First-principles data

Sn2NbTe3SSe2 (space group Cm) by optPBE-vdW => near-Fermi-level density of states (DOS, window half-width ≈ 0.2 eV) 0.393 states/eV per atom